DFT results

r²SCAN+rVV10 predicts that (Ca, Sn) co-doped layered hexagonal AlN with 4.17% Ca and 4.17% Sn on the cation sites, layers held flat (fully relaxed Al44Ca2Sn2N48 supercell, one special quasi-random structure) has an average effective coordination number of Al of 4.6, a d_mean(Al), bond length of 1.952 Å, an average effective coordination number of Ca of 5.0, a d_mean(Ca), bond length of 2.212 Å, an average effective coordination number of Sn of 4.9 and a d_mean(Sn), bond length of 2.082 Å.
HSE06 ΔSCF on r²SCAN geometries gives an O atom (of a hydroxyl; neighbours Zn at 2.00 Å (which has 4 O), Zn at 2.03 Å (4 O), Zn at 2.13 Å (4 O); H at 0.970 Å; 0.97 Å from the defect) at interstitial H (charge -1; as a hydroxyl; nearest metals Zn at 2.3 Å, In at 2.4 Å, Zn at 2.5 Å, Zn at 2.6 Å and In at 3.1 Å) in amorphous In-Zn-O with In:Zn = 1:2 (remark: a learned potential made the glass; it may ionize in a larger cell; metals trap two of the electrons, and in HSE06 such forms are almost never as stable as charge +1; includes a lasting rearrangement of the glass; without the cell's charged background, about 0.2 eV higher per unit of positive charge) a ΔBE(O 1s) relative to the O mean in the defect-free film of 2.03 eV.
r²SCAN+rVV10 predicts that the band of the antisymmetric C-H stretch of CH3 bonded to N (the lower in wavenumber of 2 such; 5 modes per cell) at the reacting site after the step Zr-O-H* + Hf(NMe2)4 → Zr-O-Hf(NMe2)3* + HNMe2 (earlier: ZrCl4 binds at O-H and loses Cl as HCl, then H2O replaces the grafted group's Cl with OH, releasing HCl (three times)) on hydroxylated α-cristobalite SiO2(101) (single silanols, 4.9 OH/nm²) (in-plane cell area of 1.6 nm²) (remark: such values missed their lab check in r2SCAN+rVV10; the product may have lower forms) has a harmonic wave number of the lowest-energy mode in the band of 2966 cm-1 and a max. harmonic freq. in the band of 2993 cm-1.
RPBE//rev-vdW-DF2 predicts that the reaction Ru(PhEt)(chd)(g) + 5/2 (CH3)3CNH2(g) → Ru(s) + 43/4 C2H4(g) + 5/2 HCN(g) (PhEt: ethylbenzene, chd: 1,3-cyclohexadiene) (remark: this method missed its lab check, putting depositions too far uphill) has a reaction energy without zero-point or thermal corrections of 8.89 eV, a free energy change of the reaction at 200 °C, 1 bar of each gas of 0.01 eV, a free energy change of the reaction at 300 °C, 1 bar of each gas of -1.63 eV and a free energy change of the reaction at 400 °C, 1 bar of each gas of -3.25 eV.
RPBE gives a single Al adatom at a B step (with a triangular microfacet) of Ag(111) (remark: the adatom is metastable, as it's lower once it enters or rearranges the surface) an energy change for attachment to the step from the lower terrace, relative to the terrace site of -0.603 eV.
PBEsol (partly with r²SCAN force constants) + T-matrix and Boltzmann transport gives an interstitial N atom in corundum (Al2O3) (q = +3, defect density 1×10²⁰ cm⁻³, without phonon-carrier scattering) (remark: the same calculation in r2SCAN missed its lab check on dopants that give free carriers; the defect's scattering is probably a little low) a mean phonon-defect scattering rate at 2 THz (force-constant perturbation only) of 1.8 ns⁻¹, a mean phonon-defect scattering rate at 3 THz (force-constant perturbation only) of 10 ns⁻¹, a mean phonon-defect scattering rate at 4 THz (force-constant perturbation only) of 40 ns⁻¹, a mean phonon-defect scattering rate at 6 THz (force-constant perturbation only) of 290 ns⁻¹, a mean phonon-defect scattering rate at 8 THz (force-constant perturbation only) of 260 ns⁻¹ and a mean phonon-defect scattering rate at 12 THz (force-constant perturbation only) of 250 ns⁻¹.
rev-vdW-DF2 predicts that the elementary step MoBr4* → MoBr3* + Br* on Si-covered Mo(110) with 10.7 preadsorbed Si atoms per nm² (in-plane cell area 1.12 nm²) (remark: this method missed its lab check on clean surfaces' barriers; no saddle was found on the path) has an energy of the highest point on the proposed path relative to the adsorbed reactant of 0.11 eV and a maximum energy along the proposed reaction path, relative to the gas-phase reactant of -2.45 eV.
r2SCAN gives Ir on Si's site at the Frank partial of interstitial type in Si [Fd-3m] (Burgers vector 1/3⟨111⟩, line along ⟨110⟩, fault plane (111), core structure: 5/7 ring, with every atom fourfold, one defect per 15.4 Å of line) (remark: this method missed its lab check) a dislocation binding energy for a Fermi level 0.16 eV above the valence band maximum, positive if attractive of 0.84 eV and a dislocation binding energy for a Fermi level 0.42 eV above the valence band maximum, positive if attractive of 1.16 eV.
transition-state theory with Eckart tunneling on PW6B95-D3(BJ)//ωB97X-D3(BJ) gives the gas-phase protolysis Nb(NH2)2Cl3 + NH3 → Nb(NH2)3Cl2 + HCl (remark: the same calculation in ωB97M-V missed its lab check on rates) a log₁₀[k∞(100 °C)/(cm³ molec⁻¹ s⁻¹)] of -19.5, a log₁₀[k∞(200 °C)/(cm³ molec⁻¹ s⁻¹)] of -18.3, a log₁₀[k∞(300 °C)/(cm³ molec⁻¹ s⁻¹)] of -17.5 and a log₁₀[k∞(400 °C)/(cm³ molec⁻¹ s⁻¹)] of -16.9.
r²SCAN+rVV10 gives Pca21-phase HfO2 doped with 12.5% Y and 6.25% Ti (cation-site basis) and containing 3.12% compensating O vacancies (O-site basis) (zero stress, single Hf26Y4Ti2O62 SQS, homogeneous polarization switching via Pbcm, O ions crossing the cation planes) (remark: the polar phase is strongly distorted) a mean anion displacement between the two polarization states, relative to the cations of 0.759 Å and a path-averaged effective charge of an anion of -2.01 e.
optB88-vdW//rev-vdW-DF2 predicts that cyclo-CH2CH2CHCHCH/RuAl(110) (Al/Ru termination) (remark: the same calculation in rev-vdW-DF2 missed its lab check) has a formation energy w.r.t. CH4(g) + H2(g) of 3.88 eV.
optB88-vdW//rev-vdW-DF2 predicts that H abstraction from adsorbed BH2OC(CH3)(CHC(CH3)(O)), giving BHOC(CH3)(CHC(CH3)(O))* + H*, on Co(0001) (remark: the same calculation in rev-vdW-DF2 missed its lab check; a lower, chelated state may have been missed) has an energy barrier for the surface reaction from the adsorbed initial state of 0.21 eV.
PBE0-D3(BJ)//ωB97X-D3(BJ) predicts that the reaction of Al(CH3)2Cl with CH3SH to form Al(CH3S)(CH3)Cl and CH4 in the gas phase (remark: the same calculation in ωB97M-V missed its lab check on activation energies) has a ΔH‡(298 K) relative to separated reactants on the singlet surface of -1.2 kJ mol⁻¹.
r²SCAN+rVV10 predicts that the etch step HF(g) → F (on 1 Cu) + H (on 1 O), with the surface's Cu-Cu, Cu-Cu and Cu-Cu formed, and Cu-Cu, Cu-Cu, Cu-Cu, Cu-Cu, Cu-Cu and Cu-Cu parted (HF splitting its H-F bond, starting over Cu and O) on bare Cu2O(111) (1.24 nm² cell) (remark: the starting surface has a lower form; the surface is metastable, as it has a lower form; charges from the smooth valence density) has a net charge of the gas-derived atoms from Bader analysis of the adsorbed product state of -0.03 e.
r²SCAN with semicore states predicts that an O atom (bonded to 1 In and 2 Ga at 1.83 to 2.19 Å) in amorphous In-Ga oxide (In:Ga = 1:5) (defect-free, quenched sample 5) (remark: such values missed their lab check; a learned potential made the glass) has an oxygen-17 quadrupolar coupling C_Q of 5.33 MHz.
detailed balance with unit sticking on rev-vdW-DF2 gives SiHF3 on Pt(111) (remark: this method missed its lab check on binding energies; some starts fell apart, so it may be short-lived) a log10 of the rate constant for desorption in s⁻¹ at 200 °C of 13.3, a log10 of the rate constant for desorption in s⁻¹ at 300 °C of 13.5 and a log10 of the rate constant for desorption in s⁻¹ at 400 °C of 13.6.